crystal	system	method	remark	result
non-crystalline In–Ga–Zn oxide with [In]:[Ga]:[Zn] = 5:1:6	O atom (bonded to 3 In and 1 Zn; 3.33 Å from the defect) at interstitial H (charge -1; as H on metal; nearest metals In at 1.8 Å, In at 1.9 Å, In at 2.8 Å, Ga at 3.1 Å and In at 3.5 Å)	r2SCAN	such values missed their lab check; a learned potential made the glass; usually not the lowest form at this charge; includes a lasting rearrangement of the glass; the sign means little, as η is near 1	oxygen-17 quadrupolar coupling C_Q 3.23 MHz; electric field gradient asymmetry parameter 0.90
amorphous In-Ga oxide (In:Ga = 1:2)	O atom (bonded to 1 In and 2 Ga at 1.83 to 2.11 Å) (the lower in coupling of 2 such), defect-free, quenched sample 7	HSE06 on r2SCAN geometries	such values missed their lab check; a learned potential made the glass	oxygen-17 quadrupolar coupling C_Q 4.99 MHz
amorphous Ga-Zn oxide (Ga:Zn = 1:2)	O atom (bonded to 2 Ga and 2 Zn; 3.06 Å from the defect) at an O vacancy holding two H (charge +2; as one H on metal and a hydroxyl; the missing O was bonded to 4 Zn; nearest metals Zn at 1.8 Å, Zn at 1.9 Å, Zn at 2.1 Å, Zn at 2.4 Å and Zn at 3.4 Å)	LAK on r2SCAN geometries	such values missed their lab check; a learned potential made the glass	oxygen-17 quadrupolar coupling C_Q 1.86 MHz
amorphous In-Ga-Zn oxide (In:Ga:Zn = 2:1:1)	O atom (bonded to 1 In, 1 Ga and 1 Zn; 3.13 Å from the defect) at interstitial H (charge +1; as a hydroxyl; nearest metals Ga at 2.3 Å, In at 2.6 Å, In at 2.8 Å, Ga at 3.1 Å and In at 3.2 Å)	LAK on r2SCAN geometries	such values missed their lab check; a learned potential made the glass; includes a lasting rearrangement of the glass	oxygen-17 quadrupolar coupling C_Q 4.63 MHz